Calculated properties

When La6Y5Sc (Immm) is calculated with r2SCAN, the elastic modulus c44 is 31.0 GPa, the elastic modulus c55 is 28.6 GPa and the elastic modulus c66 is 31.2 GPa.